DFT results

When InCdAs2 (space group P2/m, #10) is calculated with PBEsol, the density of states within about 0.2 eV of the Fermi energy is 0.408 states/eV per atom, the ⟨v_F⟩ is 7.355 10⁵ m/s, the directionally averaged bare plasma frequency is 6.163 eV and the (ρλ)_avg over directions is 12.77 10⁻¹⁶ Ω m².